r2SCAN predicts that Pd12Mn3W [No. 123] has a mean atoms-in-molecules (AIM) basin volume for W of 13.7 Å³, a mean atoms-in-molecules (AIM) basin volume for Mn of 11.0 Å³ and a mean atoms-in-molecules (AIM) basin volume for Pd of 15.9 Å³.
r2SCAN predicts that InPt9V2 [No. 123] has a mean atoms-in-molecules (AIM) basin volume for V of 9.1 Å³, a mean atoms-in-molecules (AIM) basin volume for Pt of 16.9 Å³ and a mean atoms-in-molecules (AIM) basin volume for In of 13.0 Å³.
r2SCAN+rVV10 predicts that InCaRbTe3 [No. 63] has a mean atoms-in-molecules (AIM) basin volume for Rb of 30.1 Å³, a mean atoms-in-molecules (AIM) basin volume for Ca of 14.8 Å³, a mean atoms-in-molecules (AIM) basin volume for In of 23.1 Å³ and a mean atoms-in-molecules (AIM) basin volume for Te of 51.2 Å³.
r2SCAN gives Ga3Ru4Hf [No. 47] a mean atoms-in-molecules (AIM) basin volume for Hf of 11.6 Å³, a mean atoms-in-molecules (AIM) basin volume for Ru of 17.1 Å³ and a mean atoms-in-molecules (AIM) basin volume for Ga of 11.6 Å³.